[HISS] SrAlSi [Cmcm], on the lattice of CaAlSi: theoretical energy band gap = 0.00 eV; vs expt.: unstrained SrAlSi (phase not stated): band gap = 0 eV (a metal, no gap)
[HSE12s] monoclinic Cd2SnSe2Te [C2/m, #12]: theoretical energy band gap = 0.00 eV
[r2SCAN+SOC] tetragonal La3Zn2Ga [P4/mmm, #123], (100) plane strained biaxially by +1.5%: theoretical energy band gap = 0.00 eV
[r2SCAN+rVV10] tetragonal NbCoRuSi2 [I-4m2, #119]: theoretical energy band gap = 0.00 eV